1. MgHgTe2 in P-4m2, no. 115: r2SCAN and r2SCAN+rVV10 ε_inf 7.91, ionic part of the relative permittivity 5.53, RI 2.81, n_max − n_min 0.092, reflectance R (hν < Eg) 0.226, electronic polarisability 22.7 Å³ per formula unit
2. Na(H3PO4)(HSO4) in P2_1, no. 4: DFT-HSE06 ε_inf 2.24, RI 1.50, n_max − n_min 0.047, reflectance R (hν < Eg) 0.040, electronic polarisability 10.7 Å³ per formula unit
3. LaCrWO6 in P-31c, no. 163: DFT-HSE06 ε_inf 4.33, RI 2.08, n_max − n_min 0.170, reflectance R (hν < Eg) 0.123, electronic polarisability 15.0 Å³ per formula unit
4. RhGeS in P2_1, no. 4: DFT-r2SCAN ε_inf 20.8, ionic part of the relative permittivity 7.04, RI 4.56, n_max − n_min 0.123, reflectance R (hν < Eg) 0.410, electronic polarisability 10.2 Å³ per formula unit
5. InNbO4 in Cmmm, no. 65: DFT-r2SCAN (remark: has imaginary modes) ε_inf 5.01, RI 2.24, n_max − n_min 0.380, reflectance R (hν < Eg) 0.146, electronic polarisability 10.1 Å³ per formula unit, highest polar longitudinal optical phonon frequency 823 cm-1
6. Sr2AlGeP in P21/m: r2SCAN and r2SCAN+rVV10 ε_inf 11.8, ionic part of the relative permittivity 7.80, RI 3.44, n_max − n_min 0.814, reflectance R (hν < Eg) 0.302, electronic polarisability 26.5 Å³ per formula unit
7. BaCu3O4 in Cmmm, no. 65: PBEsol+U ε_inf 6.85, ionic part of the relative permittivity 5.40, RI 2.62, n_max − n_min 1.127, reflectance R (hν < Eg) 0.200, electronic polarisability 18.6 Å³ per formula unit
8. Mg2GeSe4 in Pnma, no. 62: DFT-HSE06 ε_inf 5.85, RI 2.42, n_max − n_min 0.182, reflectance R (hν < Eg) 0.172, electronic polarisability 24.8 Å³ per formula unit